formula	space group	system	theory	remark	result
BiIrO6Sr2	P-1, no. 2	-	DFT (PBEsol)	not the ground state	V/N 14 Å^3/atom
Mg2Sb2Zn	P3m1, no. 156	Ga(Zn) defect, 1 in every 9 substituted	PBEsol+D3(BJ)	doubtful: it includes the strain energy of another functional's geometry	substitution energy E_sub 0.1 eV
Sc4CuC2Sb	P-6m2	-	HSE06 hybrid DFT	-	DOS near EF (about ±0.4 eV) 0.409 states/eV per atom
NbNi4P2(001) slab	P42/mnm, no. 136	8.8 Å slab	r2SCAN meta-GGA	-	work function Φ 4.7 eV
Co4FeGa3	P4/mmm, no. 123	Os(Fe) defect, 1 in every 4 substituted	r2SCAN+rVV10	doubtful	total spin magnetic moment of the cell 24.64 μ_B
ScIn2GaO6	Cm	neutral In vacancy (site 2 of 2), 30-atom cell	HSE06 hybrid DFT	doubtful	calculated largest gap near EF 1.239 eV
KMg4Sb3	P4/mmm, no. 123	neutral Sb(Mg) defect, calculated in a cell of 32 atoms	r2SCAN meta-GGA	-	average outward breathing displacement of the defect's nearest neighbours 0.068 Å; largest atomic shift in the host crystal 0.310 Å
AgCdCsTe2(100) slab	I-4m2, no. 119	9.1 Å slab	N12-SX	-	EA 2.6 eV
KO3Ru(10-11) slab	R-3m, no. 166	4.5 Å slab	PBEsol+DMFT	-	largest persistent d-electron local moment in the paramagnet 0.743 μ_B; maximum equal-time d-shell moment 1.654 μ_B
BiISr2(11-20) slab	R-3m, no. 166	4.9 Å slab	HSE06 hybrid DFT	-	EA 2.5 eV
Y2PdGa	P4/mmm	-	HSE12s	-	DOS near EF (about ±0.4 eV) 0.484 states/eV per atom
MnPt6Zn5(010) slab	Cmmm, no. 65	6.0 Å slab	HSE06 hybrid DFT	not the ground state	degree of spin polarisation around EF 15.19 %; largest atomic spin magnetic moment 4.276 μ_B